Simulation summary

Crystal	System	Functional	Remark	Result
α-cristobalite SiO₂ (101) with silanol number αOH = 4.9 nm⁻² (single silanols)	C atom (in a molecule with no bond to the surface; bonded to H and 2 C; one of 2 alike) of intact adsorbed pyrrole, θ = 0.61 nm⁻²	PBEsol ΔSCF on r2SCAN+rVV10 geometries	its lab check passed, but had no case like this	C 1s BE (vs. E_vac of the adsorbate-free surface, one-point calibration to experiment) 289.96 eV
Ru(0001) fully covered with fcc-site H	C atom (in C7H20NSi, which has no bond to the surface; bonded to 3 H and C; one of 2 alike) of reacted SiMe3(NEt2) (turned into C7H20NSi (with H from the slab, with no bond to the surface)), θ = 0.99 nm⁻²	r2SCAN ΔSCF on r2SCAN+rVV10 geometries	its lab check passed, but had no case like this; other products may be lower; the hole is probably overscreened in this small cell; a charge-transfer final state, so the main line may lie higher	Fermi-referenced C 1s XPS binding energy calibrated to a single measured peak 286.30 eV
hydroxylated m-HfO₂(-111) with terminal and bridging OH coverages of 2.3 and 2.3 nm⁻²	C atom (in C2H5S; bonded to 2 H, C and S) of the adsorbed product of the step OH* + EtSH → SEt* + H2O, θ = 0.76 nm⁻²	HSE06 ΔSCF on r2SCAN+rVV10 geometries	its lab check passed, but had no case like this; the product may have lower forms	C 1s BE (vs. E_vac of the adsorbate-free surface, one-point calibration to experiment) 289.75 eV
hydroxylated α-Al2O3(0001), with 15.3 bridging OH per nm²	C atom (in C4H12NSi; bonded to 3 H and Si; one of 2 alike) of the adsorbed product of the step O-H* + SiMe2(NMe2)2 → O-SiMe2(NMe2)* + HNMe2, coverage 0.73 per nm²	PBEsol ΔSCF on r2SCAN+rVV10 geometries	its lab check passed, but had no case like this; the product may have lower forms	C 1s BE (vs. E_vac of the adsorbate-free surface, one-point calibration to experiment) 288.69 eV